With LDA, we obtain for Cd4AsPAt2 (I-4) a mean electron effective mass of 0.04 m_e.
With optB88-vdW, we obtain for AuKSeS (Pmc21) a mean electron effective mass of 0.73 m_e.
With GFN1-xTB (tight binding), we obtain for B3N2As (C222) a mean electron effective mass of 0.65 m_e.
With r2SCAN, we obtain for MoScN3 (Pmc21) a mean electron effective mass of 0.94 m_e.
Calculations on Al2Ga3P3Se3 (Pm) with PBEsol yield a mean electron effective mass of 0.23 m_e.
Calculations on RhLiCs2F6 (P-3m1) with LDA (remark: doubtful) yield a mean electron effective mass of 6.03 m_e.
With PBEsol, we obtain for Al2Ga3BP6 (P3m1) a mean electron effective mass of 0.23 m_e.
With TASK, we obtain for MgCsRbBr2Cl2 (I4mm) a mean electron effective mass of 0.50 m_e.
Calculations on B4AsP3 (P-43m) with PBEsol yield a mean electron effective mass of 0.37 m_e.
Calculations on BeLiAs (P63mc) with TASK yield a mean electron effective mass of 0.38 m_e.
Calculations on Cu2ZnI2Cl2 (Cmm2) with PBEsol yield a mean electron effective mass of 0.25 m_e.
With r2SCAN, we obtain for CsCuTe (P63/mmc) (remark: doubtful) a mean electron effective mass of 0.44 m_e.
Calculations on RhKS2 (P-3m1) with PBEsol yield a mean electron effective mass of 0.42 m_e.
Calculations on GaIn2YN4 (Pmm2) with PBEsol yield a mean electron effective mass of 0.14 m_e.
Calculations on CaZrO3 (calcium zirconium trioxide) (R-3c) with TM yield a mean electron effective mass of 0.68 m_e.
Calculations on BiSb3P4O4 (P1) with r2SCAN+D3(BJ) yield a mean electron effective mass of 0.32 m_e.
With PBEsol, we obtain for BiMg3ClI2 (Pm) a mean electron effective mass of 0.19 m_e.
Calculations on Al2MgGeN4 (I-42m) with M11-L yield a mean electron effective mass of 0.31 m_e.
With PBEsol, we obtain for LuBa2PO6 (Fm-3m) a mean electron effective mass of 0.41 m_e.
With PBEsol, we obtain for GeCd2Zn3O6 (R3) a mean electron effective mass of 1.90 m_e.
Calculations on IrNaSe2 (P-3m1) with r2SCAN yield a mean electron effective mass of 0.32 m_e.
With r2SCAN+SOC, we obtain for AuRb4ICl2 (P2/m) (remark: doubtful) a mean electron effective mass of 0.80 m_e.
Calculations on YKSeS (C2/m) with r2SCAN (remark: doubtful) yield a mean electron effective mass of 0.70 m_e.
Calculations on Ce2N2S (P-3m1) with MGGAC yield a mean electron effective mass of 3.42 m_e.
Calculations on Be5STe4 (R3m) with MS1 yield a mean electron effective mass of 0.38 m_e.
With HSE06, we obtain for RbCsSe (P42/mmc) a mean electron effective mass of 0.34 m_e.
With PBEsol, we obtain for Mg2SrAs2O8 (R-3) a mean electron effective mass of 0.41 m_e.
With LDA, we obtain for KNaCdSe2 (I-4m2) a mean electron effective mass of 0.14 m_e.
Calculations on Bi3Pt2Fe2Zr4Sb (C2) with PBEsol (remark: doubtful) yield a mean electron effective mass of 2.01 m_e.
Calculations on CaCdF4 (Pmmn) (2 + 2 superlattice) with r2SCAN yield a mean electron effective mass of 0.56 m_e.
Calculations on Li2KP (Pmmn) with HSE06 yield a mean electron effective mass of 0.32 m_e.
Calculations on ZnCdMg2Te3Se (Pmm2) with PBEsol+U yield a mean electron effective mass of 0.13 m_e.